DFT results

[r2SCAN+rVV10] gold chromium selenide AuCrSe2 (space group R-3m): volume = 22.0 Å³ per atom
[r²SCAN] CdZnSi2O6 (space group P21/c): volume = 11.2 Å³ per atom
[r2SCAN+rVV10] LuSCl (space group Pbcn): volume = 29.1 Å³ per atom
[r²SCAN] scandium zirconium sulfide Sc2ZrS4 (space group Cmmm): volume = 19.9 Å³ per atom
[r²SCAN] Th2Re2Si2C (space group C2/m): volume = 18.5 Å³ per atom
[vdW-DF-cx] NaBaTeCl (space group P4/nmm): volume = 31.7 Å³ per atom
[r²SCAN] intermetallic CaYbIn4 (space group P-6m2): volume = 26.6 Å³ per atom
[rev-vdW-DF2] Mg2Al2Se4S (space group P-3m1): volume = 22.7 Å³ per atom
[r²SCAN] intermetallic Mg2Hg2Al (space group P3): volume = 19.8 Å³ per atom
[r2SCAN+rVV10] YSI (space group Pmmn): volume = 34.0 Å³ per atom
[r²SCAN] palladium gallium antimonide Pd2GaSb (space group Pmn21): volume = 17.9 Å³ per atom
[r²SCAN] intermetallic Na3TbTl4 (space group R32): volume = 26.2 Å³ per atom